First-principles data

We ran PBEsol on Ge substituting for In in Pd3Cu3In2 (space group Pmmm) (1 in 8) and found that its substitution energy E_sub is 0.3 eV. We ran HSE06 on the (10-11) surface of Li2CaAg2As2 (space group R-3m) (7.5 Å film) and found that its calculated electronic band gap is 0.8 eV. We ran PBEsol on Al1 P1 Ru2 (space group #63) and found that its cell volume per atom is 13 Å3/atom. When C substituting for B in B2 Rh5 Sc2 Ti1 (space group #127) (sublattice concentration 1/8) is calculated with MS-B86bl (remark: doubtful: it includes the strain energy of another functional's geometry), the substitution energy E_sub is 2.3 eV. When Cs4 O4 Rh1 (space group #87) is calculated with WC (remark: not the ground state), the hole conductivity effective mass (directional harmonic mean) is 3.772 m0 and the maximum spin magnetic moment on a single atom is 1.522 Bohr magnetons. We ran PET-OMat-S (machine-learned potential) on Ag1 Al2 Cu1 Te4 (space group #121) and found that its Hill shear modulus is 17.26 GPa, its E_VRH is 46.04 GPa, its single-crystal elastic constant C11 is 60.03 GPa, its single-crystal elastic constant C12 is 41.09 GPa, its single-crystal elastic constant C13 is 37.75 GPa and its single-crystal elastic constant C33 is 62.49 GPa. When the (100) surface of As2 Ba1 Mg2 (space group #139) (slab thickness = 8.6 Å) is calculated with HISS+SOC, the E_vac − E_VBM is 4.4 eV. When SrPt3Ga2 (space group P6/mmm) is calculated with HSE12+SOC (remark: doubtful), the density of states within about 0.4 eV of the Fermi energy is 0.174 states/eV per atom. We ran optB88-vdW on Sb substituting for Te in ordered WSe1.5Te0.5 (space group #25) (sublattice concentration 1/4) (remark: doubtful: it includes the strain energy of another functional's geometry) and found that its substitution energy E_sub is 1.2 eV. When the (11-20) surface of Au1 Hf1 Zn4 (space group #191) (slab thickness = 6.4 Å) is calculated with r2SCAN, the surface energy γ is 1.4 J m⁻². When Zr2TaSiC4 (space group P3m1) is calculated with PBEsol, the bulk modulus B0 is 170 GPa. We ran LDA (VWN) on Co1 Nb3 Rh1 V3 (space group #146) (remark: doubtful: it includes the strain energy of another functional's geometry) and found that its ΔE_mix vs. Pm-3 Nb6CoRh and Pm-3 V6CoRh is 42.54 meV per atom. When ordered Mg0.5Zn0.5S (space group #156) is calculated with r²SCAN+rVV10, the calculated electronic band gap is 3.0 eV. When the (100) surface of As4 Be1 Sn2 Zn1 (space group #82) (slab thickness = 11.4 Å) is calculated with HSE06, the calculated electronic band gap is 1.4 eV. When the (110) surface of Gd2 O1 S2 (space group #14) (slab thickness = 10.6 Å) is calculated with PET-OMat-S+D3(BJ) (machine-learned potential), the surface energy γ is 1.3 J m⁻². When ZrTi2TaGe2 (space group P4mm) is calculated with PBEsol, the single-crystal elastic constant C33 is 312.7 GPa, the single-crystal elastic constant C44 is 87.29 GPa, the νH is 0.302, the polycrystalline longitudinal elastic wave velocity vl is 5.462 km s⁻¹, the transverse sound velocity vt of the polycrystalline aggregate is 2.911 km s⁻¹ and the Debye temperature derived from elastic moduli is 379.1 K. We ran r2SCAN on a neutral Ag-on-La antisite defect (next to 3 Ag and 4 Pd) in Ag3 La4 Pd1 (space group #25) (32-atom supercell) and found that its density of states within about 0.4 eV of the Fermi energy is 0.902 states/eV per atom. We ran r²SCAN+rVV10 on a neutral vacancy on the N sublattice in N2 Ni1 S2 (space group #12) (35-atom supercell) and found that its average outward breathing displacement of the defect's nearest neighbours is 0.468 Å and its largest displacement of a host atom is 2.088 Å. When Zr substituting for Nb in Ga1 Nb2 Zn3 (space group #166) (sublattice concentration 1/8) is calculated with r2SCAN, the a is 5.004 Å, the length of lattice vector c is 12.51 Å, the ⟨d⟩ from the doped site to its 16 NNs is 3.011 Å and the volumetric strain based on volume per atom is 1.340 %. We ran HSE06 on a neutral Ag-on-In antisite defect in Ag5 Au4 In1 Sn2 (space group #156) (48 atoms per supercell, pure elements as reference) (remark: doubtful: it includes the strain energy of another functional's geometry) and found that its defect formation energy is -0.2 eV. When RhNiGe4 (space group C2/m) is calculated with PBEsol, the density of states within about 0.4 eV of the Fermi energy is 0.380 states/eV per atom. When Zr substituting for Sn in Cu2ZnSnSe4 (space group I-42m) (1 in 5) is calculated with optB88-vdW (remark: doubtful: it includes the strain energy of another functional's geometry), the substitution energy E_sub is -2.0 eV. When the (100) surface of Bi1 La1 Te1 (space group #62) (slab thickness = 4.0 Å) is calculated with HSE12s, the calculated electronic band gap is 0.0 eV. When Mg substituting for Mn in full-Heusler MnCo2Al (sublattice concentration 1/8) is calculated with PBEsol, the substitution energy E_sub is 0.8 eV.